According to r2SCAN meta-GGA, YPd5Tl2 [No. 139] has an energy of formation of -0.47 eV per atom.
According to r2SCAN+rVV10, the (111) surface plane of RbZnH2 [No. 127] has a surface energy of 0.00 J/m².